DFT results

Ba2Cu2HfSe5 in C2/m, (31-1) surface plane, terminated by Cu over Ba; r²SCAN+rVV10; isotropic surface stress f (tensile positive) 0.5 N/m